We ran r2SCAN+rVV10 on ordered LaCuTe1.5Se0.5 (P21, #4) and found that its atomic volume is 26.3 Å³ per atom.

When Cs2TeI6 (Fm-3m) is calculated with r2SCAN, the formation energy per atom is -0.95 eV atom⁻¹.